DFT results

amorphous SiO2 with 4.1 OH per nm², reaction O-H* + MoCl5 → O-MoCl4* + HCl at a full inhibitor layer of dichlorodimethylsilane (bound by SiMe2Cl2 + H* → SiC2H6Cl* + HCl; 2.8 per nm²), less one molecule per cell,, 1.45 nm² cell, gas at 10 Pa
functional: transition-state theory on rev-vdW-DF2//r2SCAN+rVV10
remark: not checked against measurements; one patch of a glass that a learned potential made; the slab has a lower form; with estimated vibrations
base-10 logarithm of the per-site net rate in s⁻¹ at 250 °C, assuming no competing reactions: -4.4
base-10 logarithm of the per-site net rate in s⁻¹ at 400 °C, assuming no competing reactions: -3.7
base-10 logarithm of the per-site net rate in s⁻¹ at 550 °C, assuming no competing reactions: -3.2